Crystal	Symmetry	System	Method	Remark	Overall reaction energy per atom removed [eV]
fluorinated monoclinic ZrO2(-111), with 18.0 F per nm²	-	reaction Zr* + 4 F* + 3 SiCl4(g) → Zr vacancy + ZrFCl3(g) + 3 SiFCl3(g) at a top Zr atom (originally bonded to 6 F; already out on the surface, 6.4 Å from its lattice site), in a rebuilt form of the surface, 1.33 nm² cell	RPBE//r²SCAN+rVV10	r2SCAN+rVV10 missed its lab check on which materials etch; the surface has many rebuilt forms, and lower ones may exist; the surface is metastable, as it has a lower form	0.24
sixfold-coordinated site on GaF3(01-12)	-	reaction Ga* + 3 F* + HCOOH(g) → Ga vacancy + GaF2(HCOO)(g) + HF(g) at a top Ga atom (originally bonded to 6 F), cell area 2.01 nm²	r²SCAN+rVV10	this method missed its lab check on which materials etch	4.20
α-AlF3(11-20) surface	-	reaction Al* + 3 F* + 3 SiBr4(g) → Al vacancy + AlBr3(g) + 3 SiFBr3(g) at a top Al atom (originally bonded to 5 F), cell area 1.39 nm²	ωB97M-V//r²SCAN+rVV10	r2SCAN+rVV10 missed its lab check on which materials etch	3.11
MnCl2 bulk phase	R-3m	etch reaction MnCl2(s) + THF(g) → MnCl2(THF)(g)	r²SCAN+rVV10	-	1.24